Calculated properties

TASK predicts that O_i near the SiO$_2$/4H-SiC interface on the polar c-plane faces (depth 4.6 Å into 4H-SiC measured from interface 1, the (0001) Si face of 4H-SiC facing SiO$_2$, 1 C and 1 Si bonding partners at charge 0, 3 Si at charge -2) (remark: one site in one model; a metastable level in HSE06; a charge may be bound only by the small cell; the same calculation in HSE06 missed its lab check) has an E(-1/-2) − E$_V$ in terms of the 4H-SiC valence band edge of 1.94 eV.